aluminum bismuth selenide (Al2Bi2Se5) (P-3m1, #164) (constrained to the In2Bi2Se5 lattice) was studied in r2SCAN+rVV10, where its average nearest-neighbor distance equals 2.803 Å and its average Al-site bond length (6 nearest neighbors) equals 2.786 Å. Within PBEsol, MnPt9Au2 (P4/mmm) (+1.5% biaxial strain in the (100) plane, other dimensions held) is found to have an average nearest-neighbor distance of 2.764 Å, a shortest Mn–X distance (X in the first shell) of 2.735 Å and a distance from Mn to its farthest first-shell neighbor of 2.791 Å. Within r2SCAN, a sheet of CuCl2 (+2.4% uniaxial strain in its plane, at right angles to a shortest lattice vector, other dimensions held) is found to have an average nearest-neighbor distance of 2.277 Å, a separation of the outermost nuclei along the surface normal of 2.701 Å, a shortest Cl–X distance (X in the first shell) of 2.277 Å and a distance from Cl to its farthest first-shell neighbor of 2.277 Å. Within HSE06, gamma-H2Mg (+1.6% axial strain along [010] at fixed cross-section) is found to have an average nearest-neighbor distance of 1.915 Å, a shortest H–X distance (X in the first shell) of 1.915 Å and a distance from H to its farthest first-shell neighbor of 2.004 Å. Within HSE06, AlGeO6Ta (P4_2nm, #102) (+3% axial strain along [001] at fixed cross-section) is found to have an average nearest-neighbor distance of 1.924 Å, a shortest Ge–X distance (X in the first shell) of 1.909 Å and a distance from Ge to its farthest first-shell neighbor of 1.927 Å. Within r2SCAN, the Sr-Ga compound SrGa6 (Pm-3m, #221) (constrained to the KGa6 lattice) is found to have an average nearest-neighbor distance of 2.644 Å and an average Sr-site bond length (24 nearest neighbors) of 4.391 Å. KV2S2O (P4/mmm) (+1.6% biaxial strain in the (001) plane, other dimensions held) was studied in PBEsol, where its average nearest-neighbor distance equals 2.377 Å, its shortest K–X distance (X in the first shell) equals 3.362 Å and its distance from K to its farthest first-shell neighbor equals 3.966 Å. Within HSE06, Mg2PbSe2Te (Cmc21) (on the lattice of Mg2CdSe2Te) is found to have an average nearest-neighbor distance of 2.590 Å and an average Pb-site bond length (4 nearest neighbors) of 2.997 Å. TaNb3Co4P4 (Pm) (+2.25% shear strain between [100] and [001]) was studied in r2SCAN, where its average nearest-neighbor distance equals 2.337 Å, its shortest Nb–X distance (X in the first shell) equals 2.526 Å and its distance from Nb to its farthest first-shell neighbor equals 3.003 Å. Al2CNOY (R-3m, #166) (constrained to the ScAl2CNO lattice) was studied in r2SCAN, where its average nearest-neighbor distance equals 1.943 Å and its average Y-site bond length (6 nearest neighbors) equals 2.315 Å. Within HSE06+D3, ClGaS (Amm2, #38) ((001) biaxial strain, ε∥ = +1.5%, ε⊥ = 0) is found to have an average nearest-neighbor distance of 2.147 Å, a shortest Cl–X distance (X in the first shell) of 2.124 Å and a distance from Cl to its farthest first-shell neighbor of 2.124 Å. Within r2SCAN, Ag4ZnCdO8 (F-43m) (on the lattice of Cu4ZnCdO8) is found to have an average nearest-neighbor distance of 1.964 Å and an average Ag-site bond length (6 nearest neighbors) of 2.058 Å. hexagonal SnTi3 ((0001) biaxial strain, ε∥ = +2%, ε⊥ = 0) was studied in r2SCAN, where its average nearest-neighbor distance equals 2.935 Å, its shortest Ti–X distance (X in the first shell) equals 2.927 Å and its distance from Ti to its farthest first-shell neighbor equals 3.051 Å. Within r2SCAN, the Nb-W-Ta compound Nb4W2Ta3 (P-3m1, #164) (constrained to the Nb4W2Mo3 lattice) is found to have an average nearest-neighbor distance of 2.777 Å. the Sc-Fe-Co-Al compound Sc2Fe2CoAl (C2/m, #12) ((100) biaxial strain, ε∥ = +2%, ε⊥ = 0) was studied in PBEsol, where its average nearest-neighbor distance equals 2.628 Å, its shortest Co–X distance (X in the first shell) equals 2.493 Å and its distance from Co to its farthest first-shell neighbor equals 2.500 Å. Within r2SCAN, YCr2Ge2 (I4/mmm) (on the lattice of YCr2Si2) is found to have an average nearest-neighbor distance of 2.567 Å and an average Ge-site bond length (5 nearest neighbors) of 2.463 Å.